At the transition-state theory on optB88-vdW//r²SCAN+rVV10 level, the reaction Ru(EtCp)2 → Ru(EtCp)* + EtCp* (Ru(EtCp)2 = bis(ethylcyclopentadienyl)ruthenium) at a full inhibitor layer of trimethoxy(propyl)silane (bound by Si(nPr)(OMe)3 → SiC5H13O2* + CH2O* + ½ H2; 2.0 per nm²) on clean (110) facet of W (A = 1.48 nm², P = 10 Pa) (remark: not checked against measurements; a structure isn't fully relaxed; from a constrained structure, not a true saddle; includes a rearrangement of the surface; the final products' energy is unknown; the inhibitors move aside, over an unknown barrier; with estimated vibrations) shows a log10 of the net rate per site in s⁻¹ at 150 °C, ignoring competing reactions of -37.8, a log10 of the net rate per site in s⁻¹ at 250 °C, ignoring competing reactions of -30.7 and a log10 of the net rate per site in s⁻¹ at 350 °C, ignoring competing reactions of -26.0. At the PBE0-D3(BJ) level, gaseous MgEtCl shows a dipole moment μ of 2.36 D, a HOMO level of -6.99 eV, a theoretical ΔE_HOMO-LUMO of 5.85 eV, a ZPE correction to the electronic energy of 170.8 kJ/mol, a standard molar entropy at 298 K of 330 J/(mol K) and a wavenumber of the strongest IR-active mode in the harmonic approximation of 603 cm-1. According to r²SCAN-D4//ωB97X-D3(BJ), gaseous GaEt3 (name: triethylgallium (TEGa)) (remark: not checked against measurements; the ion is at best metastable) has an adiabatic electron affinity (EA_a) of 0.09 eV and a VDE of the anion of 0.81 eV. According to ωB97M-V//ωB97X-D3(BJ), the gas-phase dissociation MgH(OMe) → MgH + OCH3 (remark: not checked against measurements) has a 0 K bond dissociation energy of 4.16 eV. According to transition-state theory on r²SCAN+rVV10, bis(ethylcyclopentadienyl)ruthenium adsorbed on a full inhibitor layer of (dimethylamino)dimethyl(octyl)silane (bound by SiMe2(nOct)(NMe2) + H* → SiC10H23* + C2H7N; 0.7 per nm²) on methylated amorphous SiO2 with 2.8 × 10¹⁴ Si-CH3/cm² and 1.4 × 10¹⁴ OH/cm² (SiOCH model) (A = 1.45 nm², P = 10 Pa) (remark: not checked against measurements; one patch of a glass that a learned potential made; the slab may have a lower form; with estimated vibrations) has a log10(θ) at adsorption-desorption equilibrium for the intact molecule, 250 °C, reactions ignored of -8.5. At the ωB97X-D3(BJ) level, gaseous CHClBr⁻ (singlet, anion of: bromochloromethyl radical) shows a d(C–H) of 1.102 Å, a d(C–Cl) of 1.868 Å, a d(C–Br) of 2.061 Å, an angle subtended at C by Br and Cl of 105 °, an angle subtended at C by Br and H of 96 ° and an angle subtended at C by Cl and H of 99 °. According to RPBE//r²SCAN+rVV10, the etch reaction Mo(s) + 5 CO(g) → Mo(CO)5(g) of solid Mo [Im-3m] (remark: only r2SCAN+rVV10 has a lab check's verdict) has an overall energy of reaction per atom etched of -3.05 eV. At the DD-RSH-CAM level, palladium incorporated on the silicon sublattice (Pd_Si) in 4H-silicon carbide (site 2b, first coordination shell 4 × C, average site–C distance 1.89 Å) shows a highest stable charge state of 2 e and a minimum stable charge state of -2 e. At the r2SCAN level, the Au adatom on Al/Au-terminated P21/m AuAl(10-1) (ideal cut, lowest-energy termination, cell with β = 92°) (remark: this method missed its lab check on pure metals' adatoms; may depend on the cell's size; this ideal face wouldn't be stable in equilibrium) shows an E_m∥, migration barrier in the [010] direction of 0.46 eV and an E_TS − E(lowest metastable state) on the migration path along [010] of 0.14 eV. At the HSE06 level, a Ge dangling bond with three Ge back-bonds in the near-interface region of Ge(001) covered by Al2O3 (0.5 Å from the bottom Al2O3/Ge(001) interface (interface 2), on the Ge side) (remark: one site in one model; one charge is only metastable; this method failed its lab check on Si and SiC) shows a vertical (Franck–Condon) transition level from charge state +1 to 0, above E_V of Ge of -0.01 eV, an ionic relaxation energy in charge state 0 after a vertical transition from charge state +1 of 0.31 eV and a mass-weighted structural difference between the equilibrium geometries in charge states +1 and 0 of 4.2 amu^½ Å. At the r²SCAN+rVV10 level, MoOCl4 adsorbed on bare a-HfO2 (cell footprint 1.19 nm²) (remark: one patch of a glass that a learned potential made; the adsorbed molecule has a nearly broken bond) shows an adsorption-induced change in cell dipole moment, positive with the positive end outward of -0.31 e Å, a ZPE correction to E_ads of 0.02 eV and a ΔS_ads (harmonic, 250 °C, 1 bar) of -186 J/(mol K). At the HSE06 on r²SCAN geometries level, a Zn atom (neighbours O at 1.92, 1.93, 1.98 and 2.16 Å; nearest metal Ga at 2.86 Å; 5.1 Å from the defect) at an O vacancy (charge +1; the missing O was bonded to 1 Ga and 3 Zn; nearest metals Ga at 1.6 Å, Zn at 2.3 Å, Zn at 2.4 Å, Zn at 2.5 Å and Ga at 3.5 Å) in amorphous GaZnO_x (Ga/Zn = 1/2) (remark: a learned potential made the glass; this form is never the stable one in HSE06) shows a N_s↑ − N_s↓ in the atom's PAW sphere of 0.002 electrons, a p spin population ρ_p inside the atom's PAW sphere of 0.002 electrons and a d-orbital spin population in the atom's PAW sphere of 0.002 electrons. At the CCSD(T)//ωB97X-D3(BJ) level, the gas-phase dissociative electron attachment e⁻ + TeI → Te + I⁻ (remark: not checked against measurements) shows an E_th (thermochemical, 0 K) of -1.24 eV. At the r2SCAN level, WCoB [No. 62] (r²SCAN geometry, b < a < c setting) shows a mean Fermi velocity v_F of 2.94 ×10⁵ m/s. According to rev-vdW-DF2, RuB [P-6m2] (remark: not checked against measurements) has a harmonic formation enthalpy at 298 K of -0.332 eV atom⁻¹. According to B2GP-PLYP-D3(BJ)//ωB97X-D3(BJ), gaseous La(iPrCp)2⁻ (singlet, anion of: bis(isopropylcyclopentadienyl)lanthanum) (remark: a ground state's spin is unsure) has a singlet–triplet splitting ΔE_ST (triplet minus singlet, no ZPE) of 0.06 eV. At the r²SCAN+rVV10//rev-vdW-DF2 level, ring opening of adsorbed cyclo[CCCHCHCHCH] to adsorbed CCHCHCHCHC on Si-terminated Mo3Si(110) (remark: the same calculation in rev-vdW-DF2 missed its lab check) shows an activation energy from the adsorbed reactant of 1.59 eV. According to HSE06, interstitial H near the interface of SiO2 on Si0.75Ge0.25(001) strained to Si (6.8 Å into the Si0.75Ge0.25 from interface 2, bonded to 1 Ge + 1 Si at charge +1, bonded to 1 Si at charge -1) (remark: one site in one model; a metastable level; this method missed its lab check) has a thermodynamic charge transition level ε(+1/0) referenced to the Si0.75Ge0.25 valence band maximum of 0.66 eV, a depth of the (+1/0) level below the Si0.75Ge0.25 conduction band minimum of 0.26 eV, a +1/0 trap level above the valence band edge of amorphous SiO2 of 5.07 eV and a (+1/0) charge transition level below the CBM of amorphous SiO2 of 2.40 eV. According to r2SCAN, near-interfacial V_In defect containing 2 added H atoms, a-HfO2 on a-In3GaZn2O8 (z = 3.2 Å into amorphous In3GaZn2O8, with z = 0 at interface 1) (remark: one site in one model; one charge is only metastable; the glass itself may hold the carrier; the passivant doesn't stay bonded at the defect; the same calculation in HSE06 missed its lab check) has a +1/0 trap level above the valence band edge of amorphous In3GaZn2O8 of -0.18 eV and a +1/-1 trap level above the valence band edge of amorphous In3GaZn2O8 of -0.12 eV. At the PBEsol ΔSCF on r²SCAN geometries level, a phosphorus–vacancy defect pair (P_Si–V_Si) in beta-silicon nitride (charge -3, atom: P with 4 N at 1.50 to 1.72 Å, part of the defect) (remark: such values missed their lab check, which had only other elements) shows a P 2p core-level binding energy shift relative to substitutional P on the Si site in charge state +1 of -2.81 eV. At the PBEsol level, the 8-formula-unit anatase TiO2 supercell with 1 Si substituted for Ti ((101) film at +2% biaxial strain, space group Cm, the ideal anatase cell's axes, single domain at 0 K and fixed strain) (remark: the same calculation in r2SCAN+rVV10 missed its lab check) shows an average static dielectric constant of 47.4, an out-of-plane ε(0) of 37.1, a total (electronic + ionic) dielectric constant along a of 40.3, a b-axis static k value of 75.9 and a static relative permittivity along the c axis of 26.1. At the DD-RSH-CAM level, W on Nb's site in ferroelectric LiNbO3 [R3c] (remark: spin-orbit coupling matters here, and is left out; less sure for a partly filled d or f shell; the carriers may be the host's own; a charge may not be stable) shows a (−/2−) double acceptor level above the valence band of 5.73 eV and a (−/2−) double acceptor level below the conduction band of 0.56 eV. According to optB88-vdW//rev-vdW-DF2, an adlayer of OH on N/Ti-terminated TiN(100) (1.07 nm² cell) (remark: not checked against measurements) has a ΔE_f per adsorbate at 12.1 nm^-2 vs. H2O(g) and H2(g), mean of -0.99 eV. According to r²SCAN on r²SCAN+rVV10 geometries, hafnium substituted for niobium at the 180° domain wall on the (11-20) plane of LiNbO3 (space group R3c) (Y-wall geometry, charge state -1, defect at (0, 0, 0) in the paraelectric parent's rhombohedral setting, one defect per 82 Å² of wall area) (remark: not checked against measurements; uncorrected for its images' field, which can attract the wall) has an E_bind (defect–wall, positive when attractive) of 0.094 eV and an absolute value of the defect energy difference between the two domains of 0.000 eV.